Simulation summary

## C2H5 adsorbed on the Si-terminated NbSi2(10-12) surface
rev-vdW-DF2 results
net Bader charge of the adsorbate: -0.65 e
ΔΦ (after minus before adsorption) at one adsorbate per 1.53 nm²: -0.36 eV
highest-frequency harmonic mode of the adsorbate: 3011 cm-1